DFT results

PBEsol gives cubic zinc-blende GaN with 12.5% of the cations substituted by Ca and 12.5% by Sn (zero pressure, one Ga36Ca6Sn6N48 SQS) (remark: not checked against measurements) a lattice parameter a of 4.641 Å.
r2SCAN gives polar orthorhombic (Pca21) Hf0.25Zr0.75O2 with Sc on 12.5% of the cation sites and compensating vacancies on 3.12% of the O sites (zero pressure, one Zr21Hf7Sc4O62 SQS) (remark: not checked against measurements) a lattice parameter a of 5.244 Å, a b-axis lattice parameter of 5.064 Å and a c-axis lattice parameter of 5.105 Å.
PBEsol predicts that In-substituted SrZrO3 perovskite (2 In replacing Zr, 1 O vacancy, 8-f.u. cell) (lowest-energy configuration found, zero stress, space group Pm, pseudocubic axes with a ≤ b ≤ c) (remark: not checked against measurements) has a lattice parameter a of 4.091 Å, a unit cell parameter b of 4.093 Å, a c-axis lattice constant of 4.101 Å, a Vf.u. of 68.67 Å³, an average inter-octahedral bond angle at the shared anions of 154.3 deg and a maximum deviation of the cell angles from 90° of 0.6 deg.
PBEsol predicts that Ba,Mo-codoped polar orthorhombic ZrO2 (Pca2₁) with 3.12% Ba and 3.12% Mo on the cation sites (zero pressure, one Zr30BaMoO64 SQS) (remark: not checked against measurements) has a lattice parameter a of 5.281 Å, a b-axis lattice parameter of 5.074 Å and a c-axis lattice parameter of 5.099 Å.
r2SCAN+rVV10 gives rock salt-type ZnO:Li,Sc (16.7% Li, 16.7% Sc, relative to all cations) (zero pressure, one Zn32Li8Sc8O48 SQS) (remark: not checked against measurements) a lattice parameter a of 4.267 Å.
r2SCAN+rVV10 predicts that wurtzite-type ZnO with cadmium substituted on 8.33% of the cation sites ((0001) layer biaxially strained by -1%, one Zn44Cd4O48 quasirandom cell, no configurational averaging) (remark: not checked against measurements) has a lattice parameter a of 3.224 Å and a c-axis lattice parameter of 5.290 Å.
PBEsol gives Y,V-codoped polar orthorhombic Hf0.5Zr0.5O2 (Pca2₁) with 9.38% Y and 9.38% V on the cation sites (zero pressure, one Hf13Zr13Y3V3O64 SQS) (remark: not checked against measurements; the polar phase is strongly distorted) a lattice parameter a of 5.313 Å, a b-axis lattice parameter of 5.034 Å and a c-axis lattice parameter of 5.080 Å.
r2SCAN predicts that polar o-phase HfO2 (Pca21, No. 29) with S at an anion-site fraction of 6.25% (supercell of Hf32O60S4, σij = 0 for all components) (remark: not checked against measurements) has a lattice parameter a of 5.300 Å, a b-axis lattice parameter of 5.115 Å and a c-axis lattice parameter of 5.083 Å.
r2SCAN+rVV10 predicts that layered hexagonal (held flat) AlN with Ga on 4.17% of the cation sites and La on 4.17% of the cation sites (stress-free, one quasi-random Al44Ga2La2N48 cell) (remark: not checked against measurements) has a lattice parameter a of 3.331 Å and a c-axis lattice parameter of 4.257 Å.
r2SCAN predicts that rock salt-type AlN:Mg,W (6.25% Mg, 2.08% W, relative to all cations) (zero pressure, one Al44Mg3WN48 SQS) (remark: not checked against measurements) has a lattice parameter a of 4.065 Å.
LDA gives Be/Ge co-substituted AlN in the layered hexagonal phase, kept flat, with cation-site fractions of 4.17% and 4.17%, respectively (zero pressure, one Al44Be2Ge2N48 SQS) (remark: not checked against measurements) a lattice parameter a of 3.258 Å and a c-axis lattice parameter of 4.135 Å.
r2SCAN+rVV10 gives h-BN-like Zn0.67Mg0.33O with 12.5% La and 6.25% compensating vacancies on the cation sublattice, constrained to be planar (zero pressure, one Zn23Mg16La6O48 SQS) (remark: not checked against measurements) a lattice parameter a of 3.500 Å and a c-axis lattice parameter of 4.505 Å.
r2SCAN gives cubic zinc-blende GaN with 37.5% of the cations substituted by Zn and 12.5% by Mo (zero pressure, one Ga24Zn18Mo6N48 SQS) (remark: not checked against measurements) a lattice parameter a of 4.572 Å.
PBEsol gives zinc blende GaN with Li on 4.17% of the cation sites and P on 4.17% of the cation sites (stress-free, one quasi-random Ga44Li2P2N48 cell) (remark: not checked against measurements) a lattice parameter a of 4.482 Å.
LDA gives polar orthorhombic (Pca21) ZrO2 with Al on 3.12% of the cation sites and Cl on 1.56% of the anion sites (zero pressure, one Zr31AlO63Cl SQS) (remark: not checked against measurements) a lattice parameter a of 5.233 Å, a b-axis lattice parameter of 5.018 Å and a c-axis lattice parameter of 5.038 Å.
LDA predicts that (Dy, Ta) co-doped anatase TiO2 (1 Dy_Ti + 1 Ta_Ti in 16 f.u.) (minimum-energy configuration among those examined, symmetry P1, at zero applied stress, ideal anatase axes ordered a ≤ b) (remark: not checked against measurements) has a lattice parameter a of 3.768 Å, a unit cell parameter b of 3.773 Å, a c-axis lattice constant of 9.661 Å, a Vf.u. of 34.34 Å³ and a maximum deviation of the cell angles from 90° of 0.5 deg.